Calculated properties

Within DFT-PBEsol, SrMg2Hg6 (space group Immm) is found to have a cell volume per atom of 23.8 A^3/atom.